Computed values

* ZrAuAl (F-43m, cubic): GGA-PBEsol calculated lowest direct bandgap 0.454 eV
* MgRuIrSn (F-43m): r2SCAN+SOC V/N 15.5 Å^3/atom
* CsNa2Au3 (P4/mmm, tetragonal): PET-OMat-S (machine-learned potential) min. optical phonon freq. at Γ (imag. as negative) 30.99 cm^-1
* CaMgSe2 (R3m): LDA calculated lowest direct bandgap 2.542 eV
* CdS (R3m, rhombohedral): HSE06 calculated energy gap 2.17 eV; vs experiment: CdS (greenockite, P63mc): band gap 2.4 eV
* ordered Mg0.75Cd0.25Te (P-43m, cubic), -1% uniaxial strain along [111]: GGA-PBEsol V/N 33.5 Å^3/atom
* ordered Ge0.2Si0.8 (Imm2, orthorhombic): LDA calculated energy gap 0.45 eV; vs experiment: Ge0.2Si0.8 (alloy, amorphous): optical gap 1.62 eV (film, hydrogenated (a-Si1-xGex:H), glow discharge)
* ordered In0.25Ga0.25Al0.5Sb (P-4m2, tetragonal): r²SCAN harmonic mean of the directional hole effective masses 0.131 m0